Relaxed structures from a DFT study of the ligand transfer F* + TiCl4 → Cl* + TiFCl3, which hands Cl to a top Y atom (originally bonded to 3 O and 3 F) on fluorinated bixbyite Y2O3(111), with 3.1 F per nm²

They can include metastable forms and reference structures, such as a clean host or a free molecule. Learned potentials proposed many of the starting structures, and made any amorphous part.

A slab (Cl4F12O66TiY48), relaxed in r2SCAN+rVV10 with the first 43 atoms held:
131
Lattice="14.9658 0 0 -7.4829 12.9608 0 0 0 25" pbc="T T F"
F 4.047 0.017 6.001
F 12.923 3.493 6
F 5.474 9.456 6.006
F 0.049 6.609 6.212
F -1.782 9.61 6.212
F 1.732 9.696 6.212
O 3.622 6.319 6.573
O -3.82 6.661 6.574
O 0.197 12.935 6.573
O 10.936 0.109 6.799
O 9.258 3.16 6.781
O 2.113 3.43 6.799
O 5.593 3.358 6.781
O 7.597 6.435 6.781
O 9.4 9.412 6.8
Y -1.973 5.538 7.064
Y 3.67 8.479 7.064
Y -1.698 11.896 7.064
Y 3.773 2.04 7.223
Y 7.346 2.067 7.154
Y 11.31 2.242 7.223
Y 9.499 5.325 7.154
Y 5.602 5.561 7.154
Y 7.366 8.671 7.223
Y 0 8.637 7.348
Y 1.765 5.469 7.401
Y -3.626 8.694 7.401
Y 1.86 11.75 7.402
Y 0.272 2.369 7.498
Y -5.563 11.536 7.499
Y 5.291 12.004 7.497
O 1.866 0.789 7.745
O 13.347 1.215 7.743
O 7.237 10.947 7.746
O 5.519 0.789 8.097
O 11.52 4.381 8.097
O -0.263 4.499 8.07
O 5.409 7.783 8.095
O 3.713 10.479 8.072
O -3.451 10.934 8.072
O -1.658 7.551 8.281
O 1.77 7.746 8.28
O -0.112 10.617 8.281
O 7.614 2.283 9.314
O 5.703 5.233 9.289
O 9.167 5.391 9.302
O 11.041 1.939 9.476
O 3.654 2.419 9.452
O 7.76 8.574 9.455
O 2.031 5.158 9.607
O -4.049 8.607 9.612
O 2.006 12.151 9.635
O 0.244 2.139 9.721
O -5.749 11.668 9.71
O 5.504 12.105 9.727
Y 2.124 0.927 10.089
Y 13.088 1.355 10.107
Y 7.239 10.646 10.087
Y 5.65 1.329 10.192
Y 10.98 4.204 10.194
Y 5.819 7.404 10.18
Y 0.014 4.333 10.274
Y 7.481 4.307 10.341
Y -3.745 10.783 10.293
Y 3.734 10.797 10.296
Y 3.967 4.425 10.435
Y 9.168 1.218 10.532
Y 1.871 7.295 10.512
Y 9.325 7.295 10.466
Y -2.128 7.683 10.51
Y 0.228 10.927 10.516
O -0.238 6.49 10.878
O 1.984 9.52 10.893
O -1.761 9.902 10.876
O 4.046 0.004 10.986
O 12.953 3.474 10.984
O 5.474 9.456 10.974
O 7.252 0.055 11.209
O 11.297 6.199 11.172
O 3.919 6.687 11.161
O 5.761 3.24 11.33
O 9.268 3.377 11.387
O 7.373 6.327 11.361
O 1.647 1.069 12.299
O 7.625 10.962 12.297
O 13.105 0.915 12.428
O 0.285 4.14 12.502
O 3.423 4.253 12.522
O -4.052 10.655 12.505
O 3.784 11.14 12.524
O 9.452 7.84 12.556
O 9.644 0.922 12.71
O 1.613 7.46 12.839
O -1.865 7.802 12.835
O 0.168 10.611 12.807
Y -1.619 3.189 13.142
Y -0.245 6.279 13.109
Y 2.165 9.647 13.142
Y -1.983 10.005 13.122
Y 5.638 9.81 13.182
Y -3.872 12.888 13.19
Y 7.484 12.928 13.241
Y 3.624 6.411 13.393
Y -3.78 6.562 13.418
Y 0.079 12.866 13.426
Y 5.392 3.334 13.481
Y 7.599 6.569 13.512
Y 1.968 3.075 13.553
Y 9.182 3.061 13.561
Y 9.184 9.706 13.552
O 7.234 2.158 13.693
O -2.095 5.174 13.721
Y 3.837 12.959 13.677
O 9.32 5.249 13.78
O 4.006 8.544 13.79
O -1.944 12.141 13.822
O 5.672 5.495 13.859
O 3.784 1.954 14.04
O 7.289 8.671 14.049
F 0.028 1.997 14.307
F 5.827 11.782 14.339
O 11.413 2.543 14.364
F -5.707 11.986 14.38
F 1.939 5.183 14.548
F -3.913 8.712 14.535
F 1.975 11.761 14.456
Ti 11.4 2.67 16.11
Cl 9.077 2.206 16.305
Cl 11.672 0.325 16.459
Cl 10.919 4.839 16.616
Cl -1.409 2.975 16.708

A slab (ClF11O66Y48), relaxed in r2SCAN+rVV10 with the first 43 atoms held:
126
Lattice="14.9658 0 0 -7.4829 12.9608 0 0 0 25" pbc="T T F"
F 4.047 0.017 6.001
F 12.923 3.493 6
F 5.474 9.456 6.006
F 0.049 6.609 6.212
F -1.782 9.61 6.212
F 1.732 9.696 6.212
O 3.622 6.319 6.573
O -3.82 6.661 6.574
O 0.197 12.935 6.573
O 10.936 0.109 6.799
O 9.258 3.16 6.781
O 2.113 3.43 6.799
O 5.593 3.358 6.781
O 7.597 6.435 6.781
O 9.4 9.412 6.8
Y -1.973 5.538 7.064
Y 3.67 8.479 7.064
Y -1.698 11.896 7.064
Y 3.773 2.04 7.223
Y 7.346 2.067 7.154
Y 11.31 2.242 7.223
Y 9.499 5.325 7.154
Y 5.602 5.561 7.154
Y 7.366 8.671 7.223
Y 0 8.637 7.348
Y 1.765 5.469 7.401
Y -3.626 8.694 7.401
Y 1.86 11.75 7.402
Y 0.272 2.369 7.498
Y -5.563 11.536 7.499
Y 5.291 12.004 7.497
O 1.866 0.789 7.745
O 13.347 1.215 7.743
O 7.237 10.947 7.746
O 5.519 0.789 8.097
O 11.52 4.381 8.097
O -0.263 4.499 8.07
O 5.409 7.783 8.095
O 3.713 10.479 8.072
O -3.451 10.934 8.072
O -1.658 7.551 8.281
O 1.77 7.746 8.28
O -0.112 10.617 8.281
O 7.58 2.323 9.299
O 5.706 5.238 9.304
O 9.168 5.418 9.305
O 11.037 1.944 9.456
O 3.652 2.425 9.462
O 7.764 8.582 9.469
O 2.041 5.15 9.615
O -4.04 8.614 9.622
O 1.998 12.147 9.614
O 0.249 2.141 9.715
O -5.751 11.667 9.719
O 5.495 12.102 9.713
Y 2.118 0.932 10.097
Y 13.096 1.363 10.09
Y 7.228 10.661 10.086
Y 5.633 1.336 10.189
Y 10.988 4.202 10.182
Y 5.83 7.412 10.19
Y 0.005 4.321 10.296
Y -3.737 10.791 10.303
Y 3.728 10.801 10.294
Y 7.487 4.323 10.352
Y 9.143 1.224 10.453
Y 3.975 4.425 10.459
Y 1.875 7.278 10.508
Y 9.339 7.31 10.486
Y -2.114 7.696 10.515
Y 0.235 10.939 10.509
O -0.236 6.486 10.881
O 1.976 9.505 10.88
O -1.742 9.919 10.883
O 4.027 0.01 10.995
O 12.939 3.478 10.988
O 5.472 9.465 10.984
O 7.21 0.058 11.167
O 11.308 6.196 11.169
O 3.934 6.686 11.173
O 5.793 3.227 11.376
O 9.276 3.394 11.37
O 7.398 6.344 11.391
O 13.183 0.878 12.321
O 1.644 1.101 12.323
O 7.591 10.997 12.317
O 9.556 0.851 12.543
O 0.279 4.134 12.512
O -4.044 10.641 12.523
O 3.748 11.126 12.515
O 3.449 4.258 12.551
O 9.506 7.866 12.604
O 1.628 7.44 12.836
O -1.863 7.812 12.828
O 0.222 10.646 12.843
Y -0.235 6.253 13.112
Y 2.173 9.617 13.111
Y -1.937 10.04 13.129
Y -1.752 3.145 13.192
Y 5.597 9.859 13.189
Y -3.868 12.897 13.204
Y -0.009 0.014 13.251
Y 3.65 6.403 13.403
Y -3.744 6.521 13.392
Y 0.112 12.915 13.4
Y 11.302 0.149 13.549
Y 1.964 3.092 13.548
Y 9.36 3.05 13.52
Y 5.459 3.314 13.527
Y 7.634 6.573 13.542
Y 9.115 9.765 13.521
O -2.071 5.179 13.812
O 4.01 8.546 13.811
O -1.927 12.179 13.787
O 7.36 2.185 13.886
O 9.387 5.255 13.872
O 5.707 5.488 13.888
O 7.257 8.681 14.02
O 3.806 1.965 14.053
O 11.36 2.307 14.052
F -0.055 2.031 14.397
F 5.743 11.898 14.39
F -5.719 12.008 14.386
F 1.942 5.189 14.571
F 2.015 12.064 14.581
Cl -3.796 8.81 15.199
